1. tetragonal SiS2 [I-42d], neutral S vacancy, 24-atom cell: PW91 computed largest energy gap near the Fermi level 2.622 eV, computed highest occupied to lowest unoccupied eigenvalue gap 2.622 eV